## gas-phase reaction NH2Br → NHBr + H
r2SCAN-D4//PBE0-D3(BJ) results
remark: not checked against measurements
reaction enthalpy for bond cleavage at 298 K: 368.3 kJ mol⁻¹

## rupture of the Si–O bond of Si(OH)2F-OSiH3 (a molecular model of SiO2) by F⁻-assisted water attack in aqueous medium, 3 extra explicit H2O, [etchant] = 1 M, associative pathway
r2SCAN-D4/SMD//B3LYP-D4 results
remark: this method missed its lab check
Gibbs energy of activation at 25 °C taken as the largest increase from the reactants or any preceding minimum: 42.6 kJ mol⁻¹
base-10 logarithm of the per-bond Eyring rate in s⁻¹ at 25 °C and an etchant concentration of 1 mol L⁻¹: 5.3

## zinc-blende InP [F-43m], vacancy on In's site, charge -3, no free-carrier scattering, 1e20 defects/cm³
r2SCAN + T-matrix and Boltzmann transport results
remark: this method missed its lab check on dopants that give free carriers; the defect's scattering is probably a little low; the change in the bonds probably reaches beyond the atoms calculated; a lower structure may have been missed; this charge state may not be the stable one
⟨τph-def⁻¹⟩ at 0.5 THz: 0.31 ns⁻¹
⟨τph-def⁻¹⟩ at 1 THz: 7.1 ns⁻¹
⟨τph-def⁻¹⟩ at 1.5 THz: 45 ns⁻¹
⟨τph-def⁻¹⟩ at 2 THz: 71 ns⁻¹
⟨τph-def⁻¹⟩ at 3 THz: 180 ns⁻¹

## adsorbate-free Ru(0001), C atom (bonded to N and 3 C) of intact adsorbed tBuNH2, adsorbed at an areal density of 0.99/nm²
PBEsol ΔSCF on r2SCAN+rVV10 geometries results
remark: not checked against measurements
core-level C 1s binding-energy shift (relative to C bonded to N and 3 C in gaseous tBuNH2, after adding the adsorbate-free surface's work function): -0.06 eV

## dysprosium-doped ZrO2 in the polar Pca2_1 phase, Dy on 12.5% of cation sites with compensating V_O on 3.12% of O sites, cell and ions relaxed to zero stress, single Zr28Dy4O62 SQS cell
r2SCAN+rVV10 results
remark: a more distorted form of the stress-free polar phase is lower
V per cation: 34.78 Å^3
average anion off-centring along the polar direction, relative to the fluorite sites: 0.244 Å

## amorphous WO3 with 4.1 OH per nm² (a model of tungsten's native oxide), carrying the product of Mo(CO)6 → Mo(CO)5* + CO, H2 adsorbed, A = 1.46 nm², P = 10 Pa
transition-state theory on r2SCAN+rVV10 results
remark: not checked against measurements; one patch of a glass that a learned potential made; the precursor's own reaction is doubtful
log10(θ) at adsorption-desorption equilibrium for the intact molecule, 250 °C, reactions ignored: -7.5

## pair of neutral Ar and Rh atoms in vacuum, lowest-energy state found, with respect to the isolated atoms
scalar-relativistic CCSD(T) results
remark: not checked against measurements
interaction energy ΔE_int at 2.2 Å: 0.351 eV
interaction energy ΔE_int at 2.6 Å: 0.204 eV
interaction energy ΔE_int at 2.8 Å: 0.094 eV
interaction energy ΔE_int at 3 Å: 0.040 eV

## amorphous InGaZnO4 of low density (4.75 g/cm³), O atom (bonded to 1 Ga and 2 Zn at 1.81 to 1.98 Å), defect-free, quenched sample 1
r2SCAN with semicore states results
remark: such values missed their lab check; a learned potential made the glass
C_Q(¹⁷O): 5.22 MHz